Calculated properties

Task: estimate the DFT (PBE) result for trigonal In$_{2}$AlN$_{3}$ (indium aluminum nitride) in P$\bar{3}$m1, No. 164.
Answer: Hill shear modulus 105.0 GPa, Hill Young's modulus E$_{H}$ 264.7 GPa, C$_{11}$ 334.3 GPa, C$_{12}$ 129.7 GPa and C$_{13}$ 83.47 GPa

Q: What does r2SCAN meta-GGA give for orthorhombic In$_{3}$PAs$_{2}$ in Cmc2$_{1}$, No. 36?
A: The hole conductivity effective mass (directional harmonic mean) is 0.095 m0.

Task: estimate the HSEsol result for tetragonal ScInN$_{2}$ (scandium indium nitride) in P4/mmm, No. 123.
Answer: calculated E$_{g}$ 1.6 eV

Task: estimate the DFT (PBE) result for triclinic NaMnO$_{2}$ (sodium manganese oxide) in P$\bar{1}$, No. 2 ((001) plane strained biaxially by -3%, remaining dimensions unchanged).
Answer: net spin moment 0.0 Bohr magnetons per atom

Q: What does DFT (PBEsol) give for an ultrathin sheet of Sn$_{2}$NBr?
A: The CBM depth below vacuum is 4.8 eV.

Q: What does PET-MAD-S 1.6 (machine-learned potential) give for monoclinic Sn$_{8}$SSe$_{3}$Te$_{4}$ in C2/m, No. 12?
A: The compression modulus is 43 GPa.

Task: estimate the DFT (PBE) result for WSiC2 in Pm.
Answer: mean density of states in a window of roughly ±0.4 eV centred on E$_{F}$ 0.362 states/eV per atom

Task: estimate the DFT (PBE) result for monoclinic SnGe$_{2}$Si$_{3}$N$_{8}$ in Pm, No. 6 (under uniaxial strain of +1% in the [001] direction).
Answer: average volume per atom 12 Å³ per atom

Task: estimate the DFT (PBE) result for orthorhombic CoNiF$_{4}$ (cobalt nickel fluoride) in Cmmm, No. 65 ([001]–[010] shear strain: +3.6%).
Answer: net spin moment 0.2 Bohr magnetons per atom

Task: estimate the DFT (PBEsol) result for monoclinic GaAl$_{6}$P$_{7}$ (gallium aluminum phosphide) in Cm, No. 8.
Answer: average volume per atom 20 Å³ per atom

Task: estimate the PET-OMat-S (machine-learned potential) result for CoPt2PdSi4 in Pm (-1% biaxial strain in the (100) plane).
Answer: ΔE vs. the undeformed cell 2.250 meV/atom and mean in-plane normal stress in the tension-positive convention -2.515 GPa

Task: estimate the r2SCAN meta-GGA result for cubic intermetallic ZrVMnOs in F$\bar{4}$3m, No. 216 (remark: doubtful: it includes the strain energy of another functional's geometry).
Answer: formation energy per atom -0.2 eV/atom